DFT results

crystal, space group, case, theory, remark, result
(101) surface of α-cristobalite SiO2 with a single-silanol density of 4.9 nm⁻², -, "F atom (bonded to Si; accepting an H bond from O; one of 2 alike) of intact adsorbed SiF2, surface concentration Γ = 0.61 nm⁻²", r²SCAN ΔSCF on r²SCAN+rVV10 geometries, "not checked against measurements; at best metastable, as a reacted form is lower", "chemical shift ΔEb of the fluorine 1s binding energy relative to fluorine bonded to silicon in SiF2 vapour -1.46 eV; F 1s XPS shift due to initial-state effects, relative to Si-bound F in SiF2 vapor -0.42 eV; core-hole screening part of the F 1s CLS relative to F bonded to Si in an isolated SiF2 molecule -1.04 eV"
monoclinic ZrO2, P21/c, Co in an interstitial position (Co_i), HSE06, a lower state may be missing; less sure for a partly filled d or f shell; the host's gap may be too narrow; this method missed its lab check, E(0/-) - E_VBM 4.96 eV; E_CBM - E(0/-) 0.30 eV
Mo, Im-3m, "(100) cleavage through a layer of interstitial H, H areal density 10.07 nm⁻², i.e. 1 per 2D primitive cell, uncharged cell, interlayer spacing 1.58 Å at the cut", r²SCAN+rVV10 on r²SCAN geometries, not checked against measurements; r2SCAN probably overstates the clean faces' magnetism, "change in unrelaxed cleavage energy per H atom with respect to the pristine crystal -0.84 eV; rigid-block cohesive strength estimated at the separation of maximum traction in r2SCAN 36.7 GPa; relative change in peak traction compared with the pure crystal, estimated at the r2SCAN peak opening -17.7 %"
an adlayer of tmm on Ru(0001), -, "1.02 nm² cell, tmm: trimethylenemethane", RPBE//rev-vdW-DF2, "a forced packing, past saturation", "adsorbate formation energy averaged over the layer, 5.9 nm⁻², with chemical potentials set by CH4(g) and H2(g) 6.40 eV"
hydroxylated wurtzite ZnO(0001) surface with a bridging OH density of 5.6 nm⁻², -, "reaction O-ZnEt* + O3 → O-Zn(CH2CH2-OOOH)* (oxidant's insertion; following O-H* + ZnEt2 → O-ZnEt* + C2H6; the grafted Zn is bonded to one O and one OH of the surface), lateral cell area of 1.08 nm²", r²SCAN+rVV10, not checked against measurements; a higher saddle may lie on the way; a spin crossing wasn't calculated; an electron probably moves on adsorption; its electronic state is in doubt; one determinant describes ozone poorly; the polar slab has an unscreened field; the surface has already gained unpaired spins, energy barrier measured from the adsorbed state 1.14 eV
low-density non-crystalline InGaZnO4 (mass density 5.24 g/cm³), -, "O atom (bonded to 1 In, 1 Ga and 1 Zn; to 2 In, 1 Ga and 1 Zn without the defect; 3.72 Å from the defect) at an O vacancy holding one H (charge +1; as H on metal; the missing O was bonded to 2 In and 1 Ga; nearest metals Ga at 1.8 Å, In at 2.3 Å, In at 2.4 Å, Ga at 3.3 Å and In at 3.4 Å)", r2SCAN, "not checked against measurements; a learned potential made the glass; without the cell's charged background, about 0.2 eV higher per unit of positive charge; with the core hole its sign may differ", "O 1s XPS binding energy shift (initial-state approximation) referenced to the mean of all O sites in the defect-free film 0.48 eV; O 1s binding energy shift without final-state effects, relative to the same atom in the absence of the defect -0.04 eV"
a-In-Zn-O (cation ratio In:Zn = 2:1), -, "In atom (bonded to 6 O; 2.60 Å from the defect) at interstitial H (charge +1; as a hydroxyl; nearest metals In at 2.6 Å, In at 2.6 Å, Zn at 2.7 Å, Zn at 2.8 Å and Zn at 3.0 Å)", HSE06 on r²SCAN geometries, "such values missed their lab check, which had only other elements; a learned potential made the glass; includes a lasting rearrangement of the glass", indium-115 quadrupolar coupling C_Q 245 MHz
gaseous SeMe(SiH3), -, name: methyl(silyl)selenium, ωB97M-V//ωB97X-D3(BJ), not checked against measurements; spin-contaminated, anion vertical detachment energy (anion consists of loosely bound fragments) 2.67 eV
amorphous In-Zn oxide (In:Zn = 1:1), -, "O atom (bonded to 2 In and 2 Zn; 3.93 Å from the defect) at interstitial H (charge +1; as a hydroxyl; nearest metals Zn at 2.2 Å, Zn at 2.3 Å, In at 2.4 Å, Zn at 2.8 Å and In at 2.9 Å)", r2SCAN, "not checked against measurements; a learned potential made the glass; without the cell's charged background, about 0.2 eV higher per unit of positive charge; with the core hole its sign may differ", "O 1s XPS binding energy shift (initial-state approximation) referenced to the mean of all O sites in the defect-free film 0.00 eV; O 1s binding energy shift without final-state effects, relative to the same atom in the absence of the defect 0.20 eV"
phosphorus impurity at the Σ5 (210)[001] symmetric tilt boundary in fcc iridium, -, "replacing Ir, 6.05 solute atoms per nm²", PBEsol + SOC + Landauer transport, the same calculation in r2SCAN missed its lab check on pure metals' clean boundaries; the solute changed the boundary's structure; may not be converged, impurity-induced excess boundary resistance (resistance × area) 0.346 fΩ m²; ASR (area-specific resistance) 0.842 fΩ m²; mean electron reflection probability 62.2 %; area-normalized Landauer conductance 0.7390 ×10¹⁵ S/m²
NH2 adlayer on the N-terminated ε-TaN(10-11) surface, -, lateral cell area: 1.12 nm², rev-vdW-DF2, "the surface itself rearranges; at best metastable in rev-vdW-DF2; a forced packing, past saturation", work function for an areal density of 12.5 adsorbates per nm² 2.87 eV; Bader net charge per adsorbed species (mean) at 12.5/nm² -0.50 e
acid hydrolysis of the Ta–O bond in the Ta2O5 cluster model TaO(OH)2-OTaO(OH)2 by aqueous H3O⁺, -, "reactants plus 2 explicit H2O, etchant conc. 1 M, hydrolysis route", PBE0-D3(BJ)/SMD//B3LYP-D4, "this method missed its lab check; the change with temperature is unreliable; the metal has fewer neighbors than in many solids, so may react far more easily than its film; the metal may hold too few waters; ωB97M-V's barriers on metals are below measured ones; forms with a further bridge, which can be much lower, were left out", "log₁₀(k_TST/s⁻¹) per bond (80 °C, [etchant] = 1 M) 3.6; log₁₀(k_TST/s⁻¹) per bond (160 °C, [etchant] = 1 M) 5.1"
N(CH3)2 on CoSi(100) with mixed Co/Si termination, -, lateral cell area: 1.17 nm², rev-vdW-DF2, "the surface itself rearranges; a forced packing, past saturation", work function for an areal density of 6.8 adsorbates per nm² 3.23 eV; Bader net charge per adsorbed species (mean) at 6.8/nm² -0.60 e
coincidence interface of Mo(110) with Ta-terminated WC-type TaN(0001), -, "commensurate 15:14 interface supercell, rotated 0.4°, TaN strained 1.4%/-0.7%", PBEsol, the same calculation in r2SCAN missed its lab check; an idealized interface, adhesion energy 5.93 J/m^2
the gas-phase dissociative electron attachment e⁻ + MoCl2 → MoCl⁻ + Cl, -, -, CCSD(T)//ωB97X-D3(BJ), not checked against measurements; a ground state's spin is unsure, minimum energy thermochemically required for the reaction at 0 K 2.69 eV
SiH2Cl2 on NbSi2(10-12) with Si termination and an I precoverage of 5.2 per nm², -, lateral cell area: 1.53 nm², rev-vdW-DF2, this method missed its lab check on clean surfaces; the surface itself rearranges; an adsorbed state may be short-lived; it binds differently on the clean surface, weakening of adsorption relative to the clean surface (positive if weaker) 0.43 eV
MoP, P-6m2, "Ru migration by the vacancy mechanism, on P's site, paired with a vacancy of P", r2SCAN, -, Bader charge on Ru in the most stable configuration -0.26 e; μ(Ru) in the lowest-energy state 0.0 Bohr magnetons; relaxation volume in the lowest-energy state -3.0 Å^3; shortest Ru-P distance in the lowest-energy state 2.33 angstrom; shortest Ru-Mo distance in the lowest-energy state 2.45 angstrom
clean (100)-oriented TiN surface, -, "reaction MoO2Br2 → MoO2Br* + Br* at a full inhibitor layer of acetylacetone (enol) (bound by Hacac → C5H7O2* + ½ H2; 3.4 per nm²), 1.78 nm² surface unit cell, gas-phase pressure of 10 Pa", transition-state theory on rev-vdW-DF2//r²SCAN+rVV10, "not checked against measurements; from a constrained structure, not a true saddle; its electronic state is in doubt; with estimated vibrations", log10 of the backward rate constant (s⁻¹) at 400 °C 7.8
amorphous In-Ga-Zn oxide (In:Ga:Zn = 2:1:3), -, "O atom (bonded to 1 In and 3 Zn; 3.99 Å from the defect) at an O vacancy holding two H (charge +2; as one H on metal and a hydroxyl; the missing O was bonded to 1 In and 2 Zn; nearest metals Zn at 1.9 Å, In at 2.2 Å, Zn at 2.4 Å, In at 3.1 Å and Zn at 3.6 Å)", HSE06 on r²SCAN geometries, "such values missed their lab check; a learned potential made the glass; the sign means little, as η is near 1", C_Q (e²qQ/h) of ¹⁷O -1.68 MHz
HfSiO4, I41/amd, "vacancy of Si, charge -1, spin 1/2, about C1 symmetry, nucleus: O with 1 O at 1.31 Å, part of the defect and with the most spin", r²SCAN on HSE06 geometries, -, ¹⁷O quadrupole coupling constant 18.7 MHz; site spin magnetisation (Voronoi-cell integration) 0.651 electrons
gaseous Si(vinyl)Cl3, -, name: trichloro(vinyl)silane, ωB97M-V without VV10//ωB97X-D3(BJ), not checked against measurements, rotationally averaged electronic polarisability in the static limit 13.2 Å^3
Mo(NH2)Cl2* → Mo(NH2)Cl* + Cl* on the Mo/N-terminated β-Mo2N(001) surface, -, -, RPBE//rev-vdW-DF2, -, "forward barrier Ea,fwd, referenced to the adsorbed reactant 0.02 eV"
amorphous-phase HfF4, -, "ligand transfer F* + Hhfac → hfac* + HF, which hands hfac to a top Hf atom (originally bonded to 6 F), A = 1.39 nm² per surface cell", r²SCAN+rVV10, one site of one small amorphous model; the saddle may be that of another motion, Bader charge of the reacting F atom in the activated complex -0.73 e; Bader charge of the reacting Hf atom in the activated complex 2.89 e; Bader charge of the reacting H atom in the activated complex 0.76 e
HfMoSi, Pnma, "geometry optimized at the r²SCAN level, axis convention b < a < c", r²SCAN + SOC, -, average carrier speed at the Fermi level 3.97 ×10⁵ m/s